crystal, symmetry, system, functional, remark, result
K2O6BrCl, "R3m, No. 160", -, DFT (r2SCAN), doubtful: two programs disagree under PBEsol, hole effective mass (harmonic mean over directions) 2.040 m₀
SnGeSe3S, -, free-standing 2D crystal, PBE+D3(BJ), -, hole effective mass (harmonic mean over directions) 0.323 m₀
ZnCdIn4S8, "F-43m, No. 216", -, DFT (PBEsol), -, hole effective mass (harmonic mean over directions) 0.956 m₀; energy relative to the composition-weighted average of ZnIn2S4 and CdIn2S4 in their Fd-3m forms 6.553 meV/atom
Li2ScInO4, I-4m2, -, DFT (PBEsol), -, hole effective mass (harmonic mean over directions) 0.849 m₀; isotropic shear modulus μ (Hill approximation) 62.57 GPa; polycrystalline Young's modulus (Hill) 157.2 GPa; C11 244.2 GPa; C12 141.0 GPa
As2Se3, "C2/m, No. 12", "free-standing 2D crystal, 2 ML", DFT (LDA), doubtful, hole effective mass (harmonic mean over directions) 0.276 m₀
ordered W0.5Mo0.5Te2, "Pmma, No. 51", "free-standing 2D crystal, 3 ML", rev-vdW-DF2, doubtful, hole effective mass (harmonic mean over directions) 2.064 m₀
Mo3S4Te2, Cm, -, PBE+D3(BJ), -, hole effective mass (harmonic mean over directions) 0.906 m₀
Tl3InS4, I422, -, mBJ, -, hole effective mass (harmonic mean over directions) 0.651 m₀
Pb9Cd3SeS5Te6, "Cm, No. 8", -, DFT (PBEsol), -, hole effective mass (harmonic mean over directions) 0.265 m₀; energy relative to the composition-weighted average of Pb3CdSe2Te2 and Pb3CdS2Te2 in their R-3m forms 0.950 meV/atom
W2Mo2SeTe7, "Pm, No. 6", -, rev-vdW-DF2, doubtful, hole effective mass (harmonic mean over directions) 1.759 m₀
AlIn2Ga3P6, Cm, -, DFT (PBEsol), -, hole effective mass (harmonic mean over directions) 0.223 m₀; energy relative to the composition-weighted average of InGaP2 and AlGaP2 in their Cm forms 0.908 meV/atom
δ-GaSe, -, "free-standing 2D crystal, 2 ML", PBE+D4, -, hole effective mass (harmonic mean over directions) 1.970 m₀